DFT results

At the SevenNet-l3i5 (machine-learned potential) level, Ti3Co2NiSi3 (Amm2) (+2.25% biaxial strain in the (001) plane) shows a strain energy of 10.30 meV/atom and a mean in-plane stress (negative in compression) of 5.509 GPa.
According to r2SCAN, Ge1 O8 Si1 Zn4 (P3m1) has a hole effective mass (harmonic mean over directions) of 1.347 m_0.
At the PET-OMat-S (machine-learned potential) level, ordered Sc0.75In0.25N (C2/m) (uniaxial strain ∥ [001]: -0.75%) shows a strain energy of 0.690 meV/atom and an applied uniaxial stress (σ > 0 for tension) of -2.439 GPa.
According to PBE+D3(BJ), Nb1 Pt1 Se4 (P2/m) (in the unit cell of VPtSe4) has a density of electronic states g(E) within roughly 0.2 eV on either side of the Fermi level of 0.631 states/eV per atom.
According to PBEsol, O9 Pb3 Sn1 Ti2 (Pmm2) has a theoretical density of 8.369 g cm⁻³, an average nearest-neighbor distance of 2.029 Å, a lattice parameter a of 3.957 Å, a lattice parameter b of 11.79 Å, a c lattice constant of 4.167 Å and an average distance from the Sn site to its 6 nearest neighbors of 2.052 Å.
According to LDA (VWN), Co2 Fe1 Pt1 (Pmm2) (uniaxial strain ∥ [010]: +2.4%) has a density of electronic states g(E) within roughly 0.2 eV on either side of the Fermi level of 0.995 states/eV per atom, a spin polarization near E_F of -50.58 % and a maximum local spin moment of 2.694 Bohr magnetons.
At the PBE level, TiTa2Si6 (C222) (-3% uniaxial strain along [010]) shows a lattice parameter a of 4.792 Å, a lattice parameter b of 8.043 Å, a c lattice constant of 6.625 Å, a theoretical density of 7.521 g cm⁻³, an average nearest-neighbor distance of 2.568 Å and a smallest first-neighbour distance of silicon of 2.539 Å.
At the r2SCAN level, Cr1 Mo1 Si2 (P2_1) ((100) plane strained biaxially by +0.8%) shows a calculated band gap of 0.00 eV.